Calculated properties

MACE-MPA-0 (machine-learned potential) gives Nb2Hf2C3 (R3m) an atomic volume of 13 Å^3/atom.
vdW-DF3-opt1 predicts that rhombohedral Y3N2 (No. 166) has an average DOS within approximately ±0.2 eV of the Fermi level of 0.650 states/eV per atom.
DFT-r2SCAN predicts that rhombohedral Ba6MoW3O18 (No. 146) has a reciprocal of the direction-averaged inverse hole effective mass of 4.428 m_e.
PBEsol+U gives triclinic NaMnPO5 (No. 2) a theoretical min. direct gap of 0.933 eV.
DFT-HSE06 predicts that Al3SiCP2N (P1) has an atomic volume of 15 Å^3/atom.
DFT-HSE06 gives cubic Ta7Ge (No. 200) a theoretical VBM–CBM gap of 0.0 eV.
TM predicts that cubic PuTl3 (No. 221) ((111) biaxial strain, ε = +1.5%) has a net magnetic moment μ of 0.0 Bohr magnetons per atom.
DFT (LDA) predicts that a two-dimensional crystal of magnesium chloride has an IP of 8.3 eV.
DFT-PBEsol gives Cu2HfSSe2 (C2/m) (+1.2% uniaxial strain along [010]) a strain energy per atom of 0.791 meV atom⁻¹ and a uniaxial stress (+ tensile, − compressive) of 1.124 GPa.
DFT-r2SCAN gives Nb5Ir (Cmmm) (at 12 GPa) a maximum first-shell Nb–neighbour separation r_max of 2.793 Å and a volume change of -4.966 %.
DFT-PBEsol gives monoclinic CaTaO2 (No. 12) an atomic volume of 11 Å^3/atom.
WC gives rock-salt rubidium fluoride (No. 225) (-1% uniaxial deformation along [001]) (remark: doubtful) a reciprocal of the direction-averaged inverse hole effective mass of 2.587 m_e.
MACE-MPA-0 (machine-learned potential) gives monoclinic BeAg2GeSe4 (No. 5) an atomic volume of 24 Å^3/atom.
ωB97X gives ZrSnPtS6 (P3m1) (-0.5% biaxial strain in the (0001) plane) a theoretical min. direct gap of 6.590 eV.
DFT-r2SCAN predicts that tetragonal Ba2Ag3Se2Te2 (No. 139) has an atomic volume of 30 Å^3/atom.
HISS gives Ba3Cd2P4 (C2/m) an atomic volume of 26 Å^3/atom.
DFT-PBEsol gives tetragonal V8W (No. 139) an elastic stiffness constant C33 of 322.3 GPa, an elastic stiffness constant C44 of 34.44 GPa, a Hill-averaged Poisson ratio of 0.388, a polycrystalline longitudinal sound velocity of 5.801 km s⁻¹, a transverse acoustic velocity vT in polycrystalline form of 2.484 km s⁻¹ and a ΘD (elastic) of 353.2 K.
DFT-HSE06 predicts that monoclinic Cs2CoSeSF (No. 8) (-1% uniaxial deformation along [11-20]) (remark: doubtful) has a reciprocal of the direction-averaged inverse hole effective mass of 1.421 m_e.
rev-vdW-DF2 predicts that trigonal Mg2In2Se3Te2 (No. 164) has a theoretical min. direct gap of 1.129 eV.
DFT-PBEsol gives Cr2InC (R3m) a ΘD (elastic) of 527.0 K.
DFT-PBEsol predicts that trigonal CrVMoN3 (No. 156) (lattice parameters set to CrVZrN3 values) (remark: doubtful) has an average DOS within approximately ±0.2 eV of the Fermi level of 0.649 states/eV per atom, a spin polarisation near the Fermi level of -33.16 % and a largest atomic spin magnetic moment of 2.009 μ_B.
DFT-r2SCAN predicts that tetragonal CaFeSb2 (No. 129) (P = 3 GPa) has an average DOS within approximately ±0.2 eV of the Fermi level of 0.420 states/eV per atom and a largest atomic spin magnetic moment of 2.825 μ_B.
r2SCAN0 predicts that orthorhombic Cu2GeSSe2 (No. 36) (+2.25% [100]/[010] shear strain) has a theoretical min. direct gap of 1.967 eV.
DFT-r2SCAN predicts that Zr2PtPd (P21/m) has an atomic volume of 19 Å^3/atom.
PET-OMat-S (machine-learned potential) predicts that NaGaS2 (I-42d) (on the lattice of AgGaS2) has a bulk modulus B0 of 60 GPa.
DFT-r2SCAN gives orthorhombic NaNbS3 (No. 38) a theoretical min. direct gap of 1.264 eV.
r2SCAN+D3(BJ) predicts that triclinic C7H7ClN2O (No. 2) has an enthalpy of formation of -0.3 eV/atom.
MACE-MPA-0+D3(BJ) (machine-learned potential) gives tetragonal Mg2NaAlSe4 (No. 121) (lattice parameters set to Mg2AgAlSe4 values) a bulk modulus B0 of 52 GPa.
DD-RSH-CAM gives triclinic C14H12N2O4 (No. 2) (+1.6% biaxial (001) strain at constant perpendicular cell length) a theoretical min. direct gap of 5.884 eV.
PBEsol+DMFT predicts that orthorhombic ZrTaV4 (No. 51) has a max. long-lived d moment (PM state) of 0.305 μ_B, a largest instantaneous d-shell moment m_inst of 1.910 μ_B and a mass enhancement m*/m of 1.201.
PBEsol+D3 gives triclinic C4N5O3 (No. 2) (P = 4.5 GPa) an average DOS within approximately ±0.4 eV of the Fermi level of 0.192 states/eV per atom.
sX-LDA predicts that orthorhombic RbHg2ScTe4 (No. 23) (+0.75% [010]/[100] shear strain) has a conduction-band effective mass of 0.45 m_e.